At the r²SCAN+rVV10 level, Mo(CO)6 adsorbed on a full inhibitor layer of aniline (bound by aniline → C6H6N* + ½ H2; 2.7 per nm²), less one molecule per cell, on clean tungsten (110) surface (1.48 nm² of surface per supercell) (remark: not checked against measurements) shows a molecular adsorption energy (negative if bound) of -0.60 eV.

At the transition-state theory on r²SCAN+rVV10 level, (1,3-cyclohexadiene)(methylcyclopentadienyl)iridium adsorbed on clean copper (111) surface (0.88 nm² of surface per supercell) shows a Arrhenius activation energy of molecular desorption (250 °C) of 0.83 eV, a log10 of the prefactor of molecular desorption in s⁻¹ (250 °C) of 17.2, a log10 of the rate constant of molecular desorption in s⁻¹ (150 °C) of 7.3, a log10 of the rate constant of molecular desorption in s⁻¹ (250 °C) of 9.2, a log10 of the rate constant of molecular desorption in s⁻¹ (350 °C) of 10.5 and a log10 of the rate constant of molecular desorption in s⁻¹ (450 °C) of 11.4.